compound; symmetry; theory; E_f [eV per atom]
OsRh2Ir2; P63/mmc; r²SCAN; 0.0
Sr2HgBr6; R-3; rev-vdW-DF2; -1.6
Y2O2(CO3) (yttrium dioxycarbonate); Cmcm; r²SCAN; -3.1
CrUO5(SeO4); P-1; r2SCAN+rVV10; -1.8
TiRhAs; Pnma; r²SCAN; -1.0
Lu5Pt2Ga; I4/mcm; r²SCAN; -0.9
KTaN2; I-42d; r2SCAN+rVV10; -1.1
HoOsSi; Pnma; r²SCAN; -0.8